Calculated properties

gas-phase ligand exchange Ir(acac)(cod) + Al(CH3)2Cl → Ir(cod)Cl + Al(acac)(CH3)2, acac: acetylacetonate, cod: 1,5-cyclooctadiene
functional: transition-state theory with Eckart tunneling on ωB97M-V//ωB97X-D3(BJ)
remark: not checked against measurements; in ωB97M-V at 300 °C it's limited by collisions, so only an upper bound; one step's saddle wasn't found in DFT; overstated, as the saddle lies below the reactants; the pair may be trapped as a complex
decadic logarithm of the reaction rate constant in cm³ per molecule per second at 100 °C in the high-pressure limit: -9.6
decadic logarithm of the reaction rate constant in cm³ per molecule per second at 200 °C in the high-pressure limit: -9.5
decadic logarithm of the reaction rate constant in cm³ per molecule per second at 300 °C in the high-pressure limit: -9.7
decadic logarithm of the reaction rate constant in cm³ per molecule per second at 400 °C in the high-pressure limit: -10.3

gas-phase protolysis WH2Cp2 + CH3C(O)OH → WH2(CH3C(O)O)Cp + CpH
functional: transition-state theory with Eckart tunneling on PBE0-D3(BJ)//ωB97X-D3(BJ)
remark: the same calculation in ωB97M-V missed its lab check on rates
decadic logarithm of the reaction rate constant in cm³ per molecule per second at 100 °C in the high-pressure limit: -34.8
decadic logarithm of the reaction rate constant in cm³ per molecule per second at 200 °C in the high-pressure limit: -30.6
decadic logarithm of the reaction rate constant in cm³ per molecule per second at 300 °C in the high-pressure limit: -27.9
decadic logarithm of the reaction rate constant in cm³ per molecule per second at 400 °C in the high-pressure limit: -25.9

BCl(NH2)2 + NH3 → B(NH2)3 + HCl (gas-phase protonolysis)
functional: transition-state theory with Eckart tunneling on CCSD(T)//ωB97X-D3(BJ)
remark: the same calculation in ωB97M-V missed its lab check on rates
decadic logarithm of the reaction rate constant in cm³ per molecule per second at 100 °C in the high-pressure limit: -20.5
decadic logarithm of the reaction rate constant in cm³ per molecule per second at 200 °C in the high-pressure limit: -19.0
decadic logarithm of the reaction rate constant in cm³ per molecule per second at 300 °C in the high-pressure limit: -18.0
decadic logarithm of the reaction rate constant in cm³ per molecule per second at 400 °C in the high-pressure limit: -17.3

bimolecular gas-phase abstraction step NH2 + Ga(C2H5)3 → NH3 + Ga(CH3CH)(C2H5)2
functional: transition-state theory with Eckart tunneling on PBE0-D3(BJ)//ωB97X-D3(BJ)
remark: overstated, as the saddle lies below the reactants
decadic logarithm of the reaction rate constant in cm³ per molecule per second at 100 °C in the high-pressure limit: -10.4
decadic logarithm of the reaction rate constant in cm³ per molecule per second at 200 °C in the high-pressure limit: -10.9
decadic logarithm of the reaction rate constant in cm³ per molecule per second at 300 °C in the high-pressure limit: -11.3
decadic logarithm of the reaction rate constant in cm³ per molecule per second at 400 °C in the high-pressure limit: -11.4

exchange reaction WOF4(g) + SiCl(CH3)3(g) → WOClF3(g) + SiF(CH3)3(g)
functional: transition-state theory with Eckart tunneling on PBE0-D3(BJ)//ωB97X-D3(BJ)
remark: not checked against measurements
decadic logarithm of the reaction rate constant in cm³ per molecule per second at 100 °C in the high-pressure limit: -24.3
decadic logarithm of the reaction rate constant in cm³ per molecule per second at 200 °C in the high-pressure limit: -22.4
decadic logarithm of the reaction rate constant in cm³ per molecule per second at 300 °C in the high-pressure limit: -21.1
decadic logarithm of the reaction rate constant in cm³ per molecule per second at 400 °C in the high-pressure limit: -20.2

the gas-phase protolysis HfF4 + CH3CH(CH3)OH → Hf(CH3CH(CH3)O)F3 + HF
functional: transition-state theory with Eckart tunneling on ωB97M-V//ωB97X-D3(BJ)
remark: this method missed its lab check on rates; overstated, as the saddle lies below the reactants
decadic logarithm of the reaction rate constant in cm³ per molecule per second at 100 °C in the high-pressure limit: -13.7
decadic logarithm of the reaction rate constant in cm³ per molecule per second at 200 °C in the high-pressure limit: -13.7
decadic logarithm of the reaction rate constant in cm³ per molecule per second at 300 °C in the high-pressure limit: -14.0
decadic logarithm of the reaction rate constant in cm³ per molecule per second at 400 °C in the high-pressure limit: -14.1

bimolecular gas-phase abstraction step GeH3 + HfCl4 → GeH3Cl + HfCl3
functional: transition-state theory with Eckart tunneling on ωB97M-V//ωB97X-D3(BJ)
remark: not checked against measurements; a lower saddle may exist; strong spin-orbit coupling is left out
decadic logarithm of the reaction rate constant in cm³ per molecule per second at 100 °C in the high-pressure limit: -22.6
decadic logarithm of the reaction rate constant in cm³ per molecule per second at 200 °C in the high-pressure limit: -20.6
decadic logarithm of the reaction rate constant in cm³ per molecule per second at 300 °C in the high-pressure limit: -19.3
decadic logarithm of the reaction rate constant in cm³ per molecule per second at 400 °C in the high-pressure limit: -18.3

gas-phase reaction SiH(CH3)2(N(CH3)2) + H2 = SiH2(CH3)(N(CH3)2) + CH4
functional: transition-state theory with Eckart tunneling on CCSD(T)//ωB97X-D3(BJ)
remark: the same calculation in ωB97M-V missed its lab check on rates
decadic logarithm of the reaction rate constant in cm³ per molecule per second at 100 °C in the high-pressure limit: -50.9
decadic logarithm of the reaction rate constant in cm³ per molecule per second at 200 °C in the high-pressure limit: -43.0
decadic logarithm of the reaction rate constant in cm³ per molecule per second at 300 °C in the high-pressure limit: -37.8
decadic logarithm of the reaction rate constant in cm³ per molecule per second at 400 °C in the high-pressure limit: -34.1

gas-phase protolysis Ru(MeCp)2 + HCOOH → Ru(HCOO)(MeCp) + MeCpH, MeCpH: 1-methylcyclopentadiene
functional: transition-state theory with Eckart tunneling on ωB97M-V//ωB97X-D3(BJ)
remark: this method missed its lab check on rates
decadic logarithm of the reaction rate constant in cm³ per molecule per second at 100 °C in the high-pressure limit: -39.2
decadic logarithm of the reaction rate constant in cm³ per molecule per second at 200 °C in the high-pressure limit: -33.9
decadic logarithm of the reaction rate constant in cm³ per molecule per second at 300 °C in the high-pressure limit: -30.3
decadic logarithm of the reaction rate constant in cm³ per molecule per second at 400 °C in the high-pressure limit: -27.9

gas-phase protolytic ligand exchange between MoF6 and CH3C(O)OH forming Mo(CH3C(O)O)F5 and HF
functional: transition-state theory with Eckart tunneling on PBE0-D3(BJ)//ωB97X-D3(BJ)
remark: the same calculation in ωB97M-V missed its lab check on rates
decadic logarithm of the reaction rate constant in cm³ per molecule per second at 100 °C in the high-pressure limit: -19.3
decadic logarithm of the reaction rate constant in cm³ per molecule per second at 200 °C in the high-pressure limit: -18.2
decadic logarithm of the reaction rate constant in cm³ per molecule per second at 300 °C in the high-pressure limit: -17.5
decadic logarithm of the reaction rate constant in cm³ per molecule per second at 400 °C in the high-pressure limit: -17.0

the gas-phase ligand exchange Rh(Me-amd)(CO)2 + Al(CH3)3 → Rh(CH3)(CO)2 + Al(Me-amd)(CH3)2, Me-amd: N,N'-dimethylacetamidinate
functional: transition-state theory with Eckart tunneling on PW6B95-D3(BJ)//ωB97X-D3(BJ)
remark: not checked against measurements; one step's saddle wasn't found in DFT; overstated, as the saddle lies below the reactants; the pair may be trapped as a complex
decadic logarithm of the reaction rate constant in cm³ per molecule per second at 100 °C in the high-pressure limit: -9.9
decadic logarithm of the reaction rate constant in cm³ per molecule per second at 200 °C in the high-pressure limit: -11.0
decadic logarithm of the reaction rate constant in cm³ per molecule per second at 300 °C in the high-pressure limit: -11.8
decadic logarithm of the reaction rate constant in cm³ per molecule per second at 400 °C in the high-pressure limit: -12.3

exchange reaction HfH3(CH3O)(g) + SiH4(g) → HfH4(g) + SiH3OCH3(g)
functional: transition-state theory with Eckart tunneling on ωB97M-V//ωB97X-D3(BJ)
remark: not checked against measurements; in ωB97M-V at 300 °C it's limited by the products' separation, so only an upper bound
decadic logarithm of the reaction rate constant in cm³ per molecule per second at 100 °C in the high-pressure limit: -28.7
decadic logarithm of the reaction rate constant in cm³ per molecule per second at 200 °C in the high-pressure limit: -24.5
decadic logarithm of the reaction rate constant in cm³ per molecule per second at 300 °C in the high-pressure limit: -21.8
decadic logarithm of the reaction rate constant in cm³ per molecule per second at 400 °C in the high-pressure limit: -19.9

AlH2(C2H5) + H2 → AlH3 + C2H6 (gas-phase protonolysis)
functional: transition-state theory with Eckart tunneling on CCSD(T)//ωB97X-D3(BJ)
remark: the same calculation in ωB97M-V missed its lab check on rates
decadic logarithm of the reaction rate constant in cm³ per molecule per second at 100 °C in the high-pressure limit: -26.9
decadic logarithm of the reaction rate constant in cm³ per molecule per second at 200 °C in the high-pressure limit: -23.9
decadic logarithm of the reaction rate constant in cm³ per molecule per second at 300 °C in the high-pressure limit: -21.9
decadic logarithm of the reaction rate constant in cm³ per molecule per second at 400 °C in the high-pressure limit: -20.5

the gas-phase ligand exchange SiH3N(CH3)2 + Si(CH3)3(N(CH3)2) → SiH2(N(CH3)2)2 + SiH(CH3)3
functional: transition-state theory with Eckart tunneling on ωB97M-V//ωB97X-D3(BJ)
remark: not checked against measurements; part of the path wasn't followed, so the barrier may be higher
decadic logarithm of the reaction rate constant in cm³ per molecule per second at 100 °C in the high-pressure limit: -32.2
decadic logarithm of the reaction rate constant in cm³ per molecule per second at 200 °C in the high-pressure limit: -29.0
decadic logarithm of the reaction rate constant in cm³ per molecule per second at 300 °C in the high-pressure limit: -26.9
decadic logarithm of the reaction rate constant in cm³ per molecule per second at 400 °C in the high-pressure limit: -25.5

gas-phase abstraction Ti(CH3)2Cp2 + O → Ti(CH2)(CH3)Cp2 + OH
functional: transition-state theory with Eckart tunneling on PW6B95-D3(BJ)//ωB97X-D3(BJ)
remark: not checked against measurements
decadic logarithm of the reaction rate constant in cm³ per molecule per second at 100 °C in the high-pressure limit: -10.1
decadic logarithm of the reaction rate constant in cm³ per molecule per second at 200 °C in the high-pressure limit: -10.5
decadic logarithm of the reaction rate constant in cm³ per molecule per second at 300 °C in the high-pressure limit: -10.7
decadic logarithm of the reaction rate constant in cm³ per molecule per second at 400 °C in the high-pressure limit: -10.9

the gas-phase reaction Mo(cyclo[CH2CHCHCHCHCHCH])(CO)2 + Si(OH)2(OSiH3)2 → MoH(cyclo[CH2CHCHCHCHCHCH])(OSi(OH)(OSiH3)2)(CO)2, second reactant: a molecular model of a geminal silanol; surface modeled: silica
functional: transition-state theory with Eckart tunneling on ωB97M-V//ωB97X-D3(BJ)
remark: not checked against measurements; overstated, as the saddle lies below the reactants
decadic logarithm of the reaction rate constant in cm³ per molecule per second at 100 °C in the high-pressure limit: -16.0

gas-phase silylation ScCp2Cl + Si2H6 → Sc(SiH3)Cp2 + SiH3Cl
functional: transition-state theory with Eckart tunneling on PW6B95-D3(BJ)//ωB97X-D3(BJ)
remark: not checked against measurements
decadic logarithm of the reaction rate constant in cm³ per molecule per second at 100 °C in the high-pressure limit: -28.3
decadic logarithm of the reaction rate constant in cm³ per molecule per second at 200 °C in the high-pressure limit: -25.7
decadic logarithm of the reaction rate constant in cm³ per molecule per second at 300 °C in the high-pressure limit: -24.0
decadic logarithm of the reaction rate constant in cm³ per molecule per second at 400 °C in the high-pressure limit: -22.8

CpNiNO + HCl → NiCl(NO) + CpH (gas phase)
functional: transition-state theory with Eckart tunneling on PW6B95-D3(BJ)//ωB97X-D3(BJ)
remark: the same calculation in ωB97M-V missed its lab check on rates; spin-contaminated; part of the path wasn't followed, so the barrier may be higher; a lower saddle may exist
decadic logarithm of the reaction rate constant in cm³ per molecule per second at 100 °C in the high-pressure limit: -22.7
decadic logarithm of the reaction rate constant in cm³ per molecule per second at 200 °C in the high-pressure limit: -20.4
decadic logarithm of the reaction rate constant in cm³ per molecule per second at 300 °C in the high-pressure limit: -18.8
decadic logarithm of the reaction rate constant in cm³ per molecule per second at 400 °C in the high-pressure limit: -17.7

gas-phase reaction of Ta(N(CH3)2)5 with atomic hydrogen to form Ta(CH3NCH2)(N(CH3)2)4 and H2
functional: transition-state theory with Eckart tunneling on r²SCAN-D4//ωB97X-D3(BJ)
remark: not checked against measurements
decadic logarithm of the reaction rate constant in cm³ per molecule per second at 100 °C in the high-pressure limit: -8.7
decadic logarithm of the reaction rate constant in cm³ per molecule per second at 200 °C in the high-pressure limit: -8.8
decadic logarithm of the reaction rate constant in cm³ per molecule per second at 300 °C in the high-pressure limit: -9.0
decadic logarithm of the reaction rate constant in cm³ per molecule per second at 400 °C in the high-pressure limit: -9.1

gas-phase abstraction Cu(P(CH3)3)Cp + OH → Cu(P(CH2)(CH3)2)Cp + H2O
functional: transition-state theory with Eckart tunneling on ωB97M-V//ωB97X-D3(BJ)
remark: not checked against measurements; in ωB97M-V at 300 °C it's limited by collisions, so only an upper bound; overstated, as the saddle lies below the reactants
decadic logarithm of the reaction rate constant in cm³ per molecule per second at 100 °C in the high-pressure limit: -9.3
decadic logarithm of the reaction rate constant in cm³ per molecule per second at 200 °C in the high-pressure limit: -9.2
decadic logarithm of the reaction rate constant in cm³ per molecule per second at 300 °C in the high-pressure limit: -9.3
decadic logarithm of the reaction rate constant in cm³ per molecule per second at 400 °C in the high-pressure limit: -9.5

gas-phase protolysis Pt(CH3)CpCl2 + HCl → PtCpCl3 + CH4
functional: transition-state theory with Eckart tunneling on r²SCAN-D4//ωB97X-D3(BJ)
remark: the same calculation in ωB97M-V missed its lab check on rates
decadic logarithm of the reaction rate constant in cm³ per molecule per second at 100 °C in the high-pressure limit: -32.8
decadic logarithm of the reaction rate constant in cm³ per molecule per second at 200 °C in the high-pressure limit: -28.5
decadic logarithm of the reaction rate constant in cm³ per molecule per second at 300 °C in the high-pressure limit: -25.7
decadic logarithm of the reaction rate constant in cm³ per molecule per second at 400 °C in the high-pressure limit: -23.7

exchange reaction RuCl4(g) + GeH4(g) → RuHCl3(g) + GeH3Cl(g)
functional: transition-state theory with Eckart tunneling on ωB97M-V//ωB97X-D3(BJ)
remark: not checked against measurements; a ground state's spin is unsure; spin-contaminated
decadic logarithm of the reaction rate constant in cm³ per molecule per second at 100 °C in the high-pressure limit: -22.8
decadic logarithm of the reaction rate constant in cm³ per molecule per second at 200 °C in the high-pressure limit: -20.7
decadic logarithm of the reaction rate constant in cm³ per molecule per second at 300 °C in the high-pressure limit: -19.2
decadic logarithm of the reaction rate constant in cm³ per molecule per second at 400 °C in the high-pressure limit: -18.2

exchange reaction Al(CH3)2Cl(g) + GeH4(g) → AlH(CH3)Cl(g) + GeH3CH3(g)
functional: transition-state theory with Eckart tunneling on CCSD(T)//ωB97X-D3(BJ)
remark: not checked against measurements; its basis overbinds saddles with such heavy atoms, so the barrier is probably too low
decadic logarithm of the reaction rate constant in cm³ per molecule per second at 100 °C in the high-pressure limit: -31.7
decadic logarithm of the reaction rate constant in cm³ per molecule per second at 200 °C in the high-pressure limit: -27.9
decadic logarithm of the reaction rate constant in cm³ per molecule per second at 300 °C in the high-pressure limit: -25.4
decadic logarithm of the reaction rate constant in cm³ per molecule per second at 400 °C in the high-pressure limit: -23.6

exchange reaction WO2Cl2(g) + SiF4(g) → WO2ClF(g) + SiClF3(g)
functional: transition-state theory with Eckart tunneling on r²SCAN-D4//ωB97X-D3(BJ)
remark: not checked against measurements
decadic logarithm of the reaction rate constant in cm³ per molecule per second at 100 °C in the high-pressure limit: -28.8
decadic logarithm of the reaction rate constant in cm³ per molecule per second at 200 °C in the high-pressure limit: -25.8
decadic logarithm of the reaction rate constant in cm³ per molecule per second at 300 °C in the high-pressure limit: -23.8
decadic logarithm of the reaction rate constant in cm³ per molecule per second at 400 °C in the high-pressure limit: -22.4

SiCl4 + PH3 → PH2SiCl3 + HCl (gas-phase protonolysis)
functional: transition-state theory with Eckart tunneling on PW6B95-D3(BJ)//ωB97X-D3(BJ)
remark: the same calculation in ωB97M-V missed its lab check on rates
decadic logarithm of the reaction rate constant in cm³ per molecule per second at 100 °C in the high-pressure limit: -36.4
decadic logarithm of the reaction rate constant in cm³ per molecule per second at 200 °C in the high-pressure limit: -31.4
decadic logarithm of the reaction rate constant in cm³ per molecule per second at 300 °C in the high-pressure limit: -28.1
decadic logarithm of the reaction rate constant in cm³ per molecule per second at 400 °C in the high-pressure limit: -25.7

gas-phase protolysis SiH3N(CH3)2 + CH3CH(CH3)OH → SiH2(N(CH3)2)(OCH(CH3)2) + H2
functional: transition-state theory with Eckart tunneling on PBE0-D3(BJ)//ωB97X-D3(BJ)
remark: the same calculation in ωB97M-V missed its lab check on rates
decadic logarithm of the reaction rate constant in cm³ per molecule per second at 100 °C in the high-pressure limit: -29.7
decadic logarithm of the reaction rate constant in cm³ per molecule per second at 200 °C in the high-pressure limit: -26.9
decadic logarithm of the reaction rate constant in cm³ per molecule per second at 300 °C in the high-pressure limit: -25.1
decadic logarithm of the reaction rate constant in cm³ per molecule per second at 400 °C in the high-pressure limit: -23.7

oxidative addition Ir(CH2CHCH2)(CO)3(g) + CH3OH(g) → IrH(CH2CHCH2)(CH3O)(CO)3(g)
functional: transition-state theory with Eckart tunneling on r²SCAN-D4//ωB97X-D3(BJ)
remark: the same calculation in ωB97M-V missed its lab check on rates; may be far slower at low pressure
decadic logarithm of the reaction rate constant in cm³ per molecule per second at 100 °C in the high-pressure limit: -37.7
decadic logarithm of the reaction rate constant in cm³ per molecule per second at 200 °C in the high-pressure limit: -32.8
decadic logarithm of the reaction rate constant in cm³ per molecule per second at 300 °C in the high-pressure limit: -29.6
decadic logarithm of the reaction rate constant in cm³ per molecule per second at 400 °C in the high-pressure limit: -27.2

exchange reaction Sn(CH3)4(g) + GeH4(g) → SnH(CH3)3(g) + GeH3CH3(g)
functional: transition-state theory with Eckart tunneling on r²SCAN-D4//ωB97X-D3(BJ)
remark: not checked against measurements
decadic logarithm of the reaction rate constant in cm³ per molecule per second at 100 °C in the high-pressure limit: -50.9
decadic logarithm of the reaction rate constant in cm³ per molecule per second at 200 °C in the high-pressure limit: -42.8
decadic logarithm of the reaction rate constant in cm³ per molecule per second at 300 °C in the high-pressure limit: -37.5
decadic logarithm of the reaction rate constant in cm³ per molecule per second at 400 °C in the high-pressure limit: -33.8

Si(CH3)(OH)3 + H2O → Si(OH)4 + CH4 (gas-phase protonolysis)
functional: transition-state theory with Eckart tunneling on CCSD(T)//ωB97X-D3(BJ)
remark: the same calculation in ωB97M-V missed its lab check on rates
decadic logarithm of the reaction rate constant in cm³ per molecule per second at 100 °C in the high-pressure limit: -38.2
decadic logarithm of the reaction rate constant in cm³ per molecule per second at 200 °C in the high-pressure limit: -33.4
decadic logarithm of the reaction rate constant in cm³ per molecule per second at 300 °C in the high-pressure limit: -30.2
decadic logarithm of the reaction rate constant in cm³ per molecule per second at 400 °C in the high-pressure limit: -27.9

gas-phase ligand transfer SiHCl3 + Si(CH3)3N(CH3)2 → SiHCl2N(CH3)2 + SiCl(CH3)3
functional: transition-state theory with Eckart tunneling on r²SCAN-D4//ωB97X-D3(BJ)
remark: not checked against measurements; part of the path wasn't followed, so the barrier may be higher
decadic logarithm of the reaction rate constant in cm³ per molecule per second at 100 °C in the high-pressure limit: -30.5
decadic logarithm of the reaction rate constant in cm³ per molecule per second at 200 °C in the high-pressure limit: -27.6
decadic logarithm of the reaction rate constant in cm³ per molecule per second at 300 °C in the high-pressure limit: -25.8
decadic logarithm of the reaction rate constant in cm³ per molecule per second at 400 °C in the high-pressure limit: -24.4

the gas-phase ligand exchange Nb(C2H5)F4 + Zn(C2H5)2 → Nb(C2H5)2F3 + Zn(C2H5)F
functional: transition-state theory with Eckart tunneling on ωB97M-V//ωB97X-D3(BJ)
remark: not checked against measurements; overstated, as the saddle lies below the reactants
decadic logarithm of the reaction rate constant in cm³ per molecule per second at 100 °C in the high-pressure limit: -16.6
decadic logarithm of the reaction rate constant in cm³ per molecule per second at 200 °C in the high-pressure limit: -15.4
decadic logarithm of the reaction rate constant in cm³ per molecule per second at 300 °C in the high-pressure limit: -15.3
decadic logarithm of the reaction rate constant in cm³ per molecule per second at 400 °C in the high-pressure limit: -15.3

abstraction Ru(CH2CHCHCH2)(PhEt)(g) + Br(g) → Ru(cyclo[C(CHCH3)CHCHCHCHCH])(CH2CHCHCH2)(g) + HBr(g), PhEt: ethylbenzene
functional: transition-state theory with Eckart tunneling on ωB97M-V//ωB97X-D3(BJ)
remark: not checked against measurements; the pair may be trapped as a complex
decadic logarithm of the reaction rate constant in cm³ per molecule per second at 100 °C in the high-pressure limit: -12.4
decadic logarithm of the reaction rate constant in cm³ per molecule per second at 200 °C in the high-pressure limit: -12.3
decadic logarithm of the reaction rate constant in cm³ per molecule per second at 300 °C in the high-pressure limit: -12.2
decadic logarithm of the reaction rate constant in cm³ per molecule per second at 400 °C in the high-pressure limit: -12.1